First-principles data

Ta2V3 (space group #69), under an applied pressure of 12 GPa
functional: r2SCAN
remark: without LO-TO splitting
highest-frequency Γ mode without LO–TO splitting: 277 cm⁻¹